First-principles data

SiCl$_2$ adsorbed on Si(111)-(1×1)-H with monolayer H termination of the top Si atoms, molecular adsorbate, areal density 0.87 nm⁻² / r²SCAN+rVV10 / min. d(Si–H), adsorbate Si to surface H 1.90 Å / largest Δr(Si–Cl) upon adsorption 0.028 Å